Q: What does HSE06//r2SCAN+rVV10 give for the removal of one surface atom as InBr3(g) on initially bare amorphous InGaZnO4, after adsorbing 12.0 HBr per nm² (1.16 nm² cell) (remark: not checked against measurements; a rebuilt layer, which a real surface needn't reach; an upper bound; one patch of a glass that a learned potential made)?
A: The lowest removal energy found among the sites, with any ligands supplied by the surface is 1.67 eV.

Task: estimate the CCSD(T)//ωB97X-D3(BJ) result for the gas-phase dissociative electron attachment e⁻ + SbH2(vinyl) → SbH(vinyl) + H⁻ (remark: not checked against measurements).
Answer: minimum energy thermochemically required for the reaction at 0 K 2.00 eV

Task: estimate the DFT-PBEsol result for wurtzite AlN with 25% La on the cation sublattice (stress-free, one quasi-random Al36La12N48 cell) (remark: the same calculation in r2SCAN+rVV10 missed its lab check).
Answer: ε∞ perpendicular to c 6.18 and high-frequency relative permittivity ε∞ along c 6.23

Task: estimate the r2SCAN+rVV10 result for Zr(NMe2)4 adsorbed on Ge(100)-(2×1), with one H on each dimer atom (coverage 0.78 per nm², intact).
Answer: sum of the net atomic Bader charges over the adsorbate 0.00 e and change in vacuum level on adsorption -0.24 eV

Q: What does B2GP-PLYP-D3(BJ)//ωB97X-D3(BJ) give for the reaction CHF₂I(g) + e⁻ → CHF₂⁺(g) + I(g) + 2e⁻ (remark: this method's mean absolute error is over its lab check's limit)?
A: The minimum energy thermochemically required for the reaction at 0 K is 10.84 eV.

Q: What does DFT (LDA) give for rutile-phase TiO₂ with 3 substitutional Hf on the Ti sublattice per 8-formula-unit supercell (one quasi-random cell, stress-free, space group Imm2, the ideal rutile cell's axes a ≤ b) (remark: not checked against measurements)?
A: The unit-cell edge length a is 4.658 angstrom, the b-axis length is 4.658 angstrom, the unit-cell edge length c is 3.024 angstrom, the volume per formula unit is 32.80 Å³ and the largest deviation of α, β or γ from 90° is 0.7 degrees.

Task: estimate the B2GP-PLYP-D3(BJ)//ωB97X-D3(BJ) result for cleavage of the SiCl₂Br–Cl bond in gas-phase SiCl₃Br (remark: not checked against measurements).
Answer: D_0 4.53 eV

Q: What does DFT (r2SCAN) give for interstitial Zn (Znᵢ) diffusion in diamond cubic elemental silicon (#227) (path: the lowest for long-range travel, charge 0) (remark: this method missed its lab check)?
A: The ΔVm (> 0 if the migration barrier rises under compression) is 2.0 Å³, the slope of migration energy vs. tensile biaxial strain in the (001) plane is -15 meV/%, the minimum strain derivative of the migration barrier over orientations, uniaxial stress along [110] (tensile strain positive) is -62 meV/% and the maximum strain derivative of the migration barrier over orientations, uniaxial stress along [110] (tensile strain positive) is 48 meV/%.

Q: What does r2SCAN+rVV10 give for the reaction Ru(EtCp)2 → C14H17Ru* + H* (by C-H scission; Ru(EtCp)2 = bis(ethylcyclopentadienyl)ruthenium) at a full inhibitor layer of 3-hexyne (bound by hexyne → C6H9* + ½ H2; 3.4 per nm²) on bare (110) face of tungsten (1.48 nm² cell) (remark: an unconfirmed saddle)?
A: The length of the reacting C–H bond in the transition-state structure is 1.51 angstrom, the length of the reacting H–W bond in the transition-state structure is 2.21 angstrom and the length of the reacting C–W bond in the transition-state structure is 2.43 angstrom.

Q: What does r2SCAN-D4/SMD//B3LYP-D4 give for the aqueous cleavage of the As-O bond of As(OH)2-OAs(OH)2 (a cluster model of the native oxide of a III-V compound of As) by acid hydrolysis with H3O⁺ (3 further explicit waters, etchant at 1 mol/L, associative path) (remark: this method missed its lab check; probably too high, as the hydronium must stay beside the bond)?
A: The Gibbs free energy of the reactant complex relative to the separated reactants at 25 °C is 1.8 kJ/mol, the Gibbs free energy of the intermediate (adduct) relative to the separated reactants at 25 °C is 54.1 kJ/mol and the G(product complex) − G(separated reactants) at 25 °C is 12.8 kJ/mol.

Task: estimate the B2GP-PLYP-D3(BJ)//ωB97X-D3(BJ) result for the gas-phase ion-pair formation e⁻ + ZnMeF → ZnF⁻ + CH3⁺ + e⁻ (remark: not checked against measurements).
Answer: minimum energy thermochemically required for the reaction at 0 K 11.05 eV

Task: estimate the HSE06 on r2SCAN geometries result for the coherent twin boundary through the anions on (111) in magnesium monoxide (#225) (remark: not checked against measurements).
Answer: planar fault energy 686 mJ/m²

Task: estimate the HSE06-D3(BJ)//r2SCAN+rVV10 result for the reaction Al(CH3)3(g) → Al(CH3)2* + CH3* (dissociative adsorption; Al(CH3)2 goes to the N atom and CH3 to the Al atom) at two bonded surface atoms (bare Al and bare N) on unpassivated clean AlN(112̄0) surface (1.07 nm² cell) (remark: not checked against measurements).
Answer: reactant adsorption energy (negative if bound) -3.25 eV

Task: estimate the r2SCAN+rVV10 result for the reaction Si-O + HCl → Si-Cl + H-O of one molecule with one Si-O bond in CH₂-bridged OSG (SiCOH) with CH₂ at 25% of the bridging sites (modeled as Si₃₂C₁₆O₄₈H₃₂) (at one 1.63 Å bond picked for a low transition state, with the attacked Si bonded to 3 O and 1 C, and the leaving O to 2 Si at an angle of 130° to the bond, in the product) (remark: the glass is a bond-switching model; the attacked bond doesn't fully break).
Answer: Si(attacked)–O(leaving) distance 2.04 angstrom, distance between the attacked Si and the Cl of the molecule 2.16 angstrom, distance between the attacking molecule's chlorine and the transferring hydrogen 2.67 angstrom and internuclear distance r from the migrating H to the leaving-group O 1.00 angstrom

Q: What does rev-vdW-DF2//r2SCAN+rVV10 give for the reaction O-H* + Mo(NtBu)2(NMe2)2 → O-Mo(NtBu)2(NMe2)* + HNMe2 (Mo(NtBu)2(NMe2)2 = bis(tert-butylimido)bis(dimethylamido)molybdenum) at a full inhibitor layer of bis(dimethylamino)dimethylsilane (bound by SiMe2(NMe2)2 + H* → SiC4H12N* + C2H7N; 2.1 per nm²) on amorphous SiO₂ film surface with an areal OH density of 4.1/nm² (1.45 nm² cell) (remark: not checked against measurements; from a constrained structure, not a true saddle; one patch of a glass that a learned potential made; the slab has a lower form)?
A: The apparent barrier (transition state vs. separated reactants) is 0.33 eV and the ETS − EIS, with the adsorbed state as initial state (IS) is 1.06 eV.

Task: estimate the HSE06 on r2SCAN+rVV10 geometries result for boron-doped tetragonal HfO₂ (space group P42/nmc) with B on 12.5% of its cation sites and compensating vacancies on 3.12% of its O sites (stress-free, one quasi-random Hf28B4O62 cell) (remark: not checked against measurements; the tetragonal cell is distorted, and is tetragonal only on average).
Answer: calculated energy gap (counting any defect levels) 5.01 eV

Q: What does DFT-PBEsol give for rutile TiO₂ ((111) film strained 50% of the way to the lattice of IrO2, space group C2/m, the ideal rutile cell's axes a ≤ b, single domain at 0 K and fixed strain) (remark: the same calculation in r2SCAN+rVV10 missed its lab check; undoped rutile TiO2 comes out much too soft)?
A: The average static dielectric constant is 327, the total (electronic + ionic) out-of-plane dielectric constant is 365, the εs along a is 171, the static dielectric constant along b is 171 and the static permittivity εc is 640.

Q: What does harmonic transition-state theory on rev-vdW-DF2 give for the reaction HF* → F* + H* on Ni/Si-terminated NiSi(010) (axes b < a < c) (remark: this method missed its lab check on barriers; the saddle is mainly another motion than the bond's breaking)?
A: The decadic logarithm of the forward rate coefficient in s⁻¹ at 200 °C is 11.3, the decadic logarithm of the forward rate coefficient in s⁻¹ at 300 °C is 11.4, the decadic logarithm of the forward rate coefficient in s⁻¹ at 400 °C is 11.4, the log10 of the reverse reaction rate per site in s⁻¹ at unit coverages and 300 °C is -3.2 and the log10 of the probability of reaction per surface impingement from the gas at 300 °C is -0.8.

Q: What does r2SCAN+rVV10 give for a wurtzite GaN (101̄0) slab model (space group P63mc, 6 cation layers, no substrate) (2×1 cell, with 1 H2O taken up on each face per 33 Å² cell) (remark: not checked against measurements; sensitive to the arrangement of H)?
A: The absolute difference in E_vac between the top and bottom surfaces is 0.00 eV and the change in ionization potential relative to the bare film (from the bulk VBM, averaged over both surfaces) is -1.53 eV.

Q: What does B2GP-PLYP-D3(BJ)//ωB97X-D3(BJ) give for fragmentation of a free BO molecule into B⁺ + O⁻ by inelastic electron scattering (remark: not checked against measurements)?
A: The minimum energy thermochemically required for the reaction at 0 K is 15.40 eV.

Task: estimate the ωB97M-V/SMD//B3LYP-D4 with 12 explicit outer waters result for the aqueous half-reaction [Ir(NH3)5(H2O)]⁴⁺ + e⁻ ⇌ [Ir(NH3)5(H2O)]³⁺ (remark: the method's mean absolute error on like measurements is 0.19 V).
Answer: standard electrode potential vs SHE 2.34 V

Task: estimate the TASK result for V_O with added H near the a-HfO₂/a-InGaZnO₄ interface (1.1 Å into the amorphous HfO2 from interface 1) (remark: one site in one model; one charge is only metastable; the passivant doesn't stay bonded at the defect; a nearby site is lower; a lower state of another sort isn't counted; includes a wider rearrangement of the stack; its depth differs with its charge; the same calculation in HSE06 missed its lab check).
Answer: +3/+2 CTL referenced to the VBM of amorphous InGaZnO₄ 4.72 eV

Task: estimate the rev-vdW-DF2 result for the reaction Al(CH3CH(CH2)CH3)3(g) + RhH(PF3)4(g) → RhAl(s) + 3 CH3C(CH2)CH3(g) + 4 PF3(g) + 2 H2(g) (remark: this method missed its lab check, putting depositions too far uphill).
Answer: ΔE_rxn (electronic) 1.83 eV, Gibbs free energy of reaction at 200 °C and 1 bar partial pressure of each gas -3.83 eV, Gibbs free energy of reaction at 300 °C and 1 bar partial pressure of each gas -4.87 eV and Gibbs free energy of reaction at 400 °C and 1 bar partial pressure of each gas -5.89 eV

Q: What does HSE06 on r2SCAN geometries give for amorphous SiOₓ (x = 1.5) containing one interstitial Mg atom (charge +1, Fermi level at mid-gap, mean over cells' lowest sites) (remark: not checked against measurements; the glass is a bond-switching model; the glass settled further in some cells)?
A: The solution energy relative to a free Mg atom is -0.12 eV.

Q: What does DD-r2SCAN give for As on C's site next to N on C's site in C (Fd-3m) (in its lowest form at each charge) (remark: the pair may not be bound)?
A: The (2+/+) double donor level above the valence band is 2.33 eV, the dε(+2/+1)/dP, referenced to the VBM is 10 meV/GPa and the pressure coefficient of the (+2/+1) transition level relative to the conduction band, as depth below the CBM is -5 meV/GPa.

Task: estimate the ωB97M-V//ωB97X-D3(BJ) result for the gas-phase ion-pair formation e⁻ + EtCOOH → CH3CH2CO2⁺ (rearranged) + H⁻ + e⁻ (parent molecule: propionic acid) (remark: not checked against measurements).
Answer: minimum energy thermochemically required for the reaction at 0 K 10.85 eV

Task: estimate the scalar-relativistic LDA result for a pair of neutral Kr and Rh atoms in vacuum (lowest electronic state found, relative to the separate atoms) (remark: not checked against measurements).
Answer: V(r = 1.3 Å) 45.37 eV, V(r = 1.4 Å) 28.63 eV, V(r = 1.5 Å) 17.86 eV, V(r = 1.6 Å) 10.91 eV, V(r = 1.8 Å) 3.495 eV and V(r = 2 Å) 0.391 eV

Task: estimate the ωB97X-D3(BJ) result for gaseous SiCl3(NH2)⁺ (doublet, cation of: aminotrichlorosilane).
Answer: maximum Cl–Si–N valence angle 105 degrees

Q: What does PBE0-D3(BJ)/SMD//B3LYP-D4 give for the aqueous cleavage of the Si-N bond of Si(NH2)3-NHSi(NH2)3 (a cluster model of silicon nitride) by F⁻ (3 further explicit waters, etchant at 1 mol/L, associative path) (remark: this method missed its lab check)?
A: The G(product complex) − G(separated reactants) at 25 °C is 40.8 kJ/mol.

Task: estimate the r2SCAN+rVV10 result for polar orthorhombic Hf₀.₅Zr₀.₅O₂ with Ti substituting for 6.25% of the cations ((001) film at 0% biaxial strain, one quasi-random Hf15Zr15Ti2O64 cell).
Answer: average effective coordination number of O 3.4 and mean O bond length 2.126 angstrom

Q: What does ωB97M-V/SMD//B3LYP-D4 with no outer waters give for [Au(C₂O₄)(H₂O)₂]+ in water (square planar, singlet, ligand bound by 2 carboxyl O; ligand, in any protonation state: oxalate)?
A: The Au–O(carboxy) WBI is 0.49 and the Wiberg index of the gold–water bond is 0.32.

Task: estimate the vdW-DF2 result for SiH₃(NiPr₂)/Pt(111), clean surface (coverage 0.94 per nm², reacted: split into SiC6H14N (on Pt) and 3 × H (on Pt), 3 Si-H bonds opened) (remark: the same calculation in r2SCAN+rVV10 missed its lab check; other products may be lower).
Answer: E_ads for reactive adsorption from the gas phase (negative if exothermic) -2.77 eV